DFT results

With PBEsol, we obtain for a film with its surfaces parallel to the (001) planes of NiIr2 (t_film ≈ 12 Å, surface ∥ parent {110}_cubic, outermost Ir → Cu) an electron work function of 4.49 eV.
With r2SCAN, we obtain for tetragonal CoSc2Mg2 (110) [I4/mmm, tetragonal] (8.8 Å slab) an electron work function of 3.56 eV.